ion-pair dissociation of gaseous Re(NH2) into Re⁺ and NH2⁻ by electron impact by CCSD(T)//ωB97X-D3(BJ) (remark: not checked against measurements) → 0 K thermochemical threshold energy 9.48 eV
the gas-phase dissociative ionization e⁻ + Zn(NMe2) → Zn⁺ + NMe2 + 2 e⁻ by ωB97M-V//ωB97X-D3(BJ) (remark: not checked against measurements) → 0 K thermochemical threshold energy 9.76 eV
gas-phase dissociative ionization e⁻ + Te(vinyl)2 → Te(vinyl) + C2H3⁺ + 2 e⁻ by PBE0-D3(BJ)//ωB97X-D3(BJ) (remark: not checked against measurements) → 0 K thermochemical threshold energy 11.28 eV
gas-phase dissociative ionization e⁻ + InMe2(NSi2H6) → InMe2 + NSi2H6⁺ (rearranged) + 2 e⁻ by r2SCAN-D4//ωB97X-D3(BJ) (remark: not checked against measurements) → 0 K thermochemical threshold energy 9.44 eV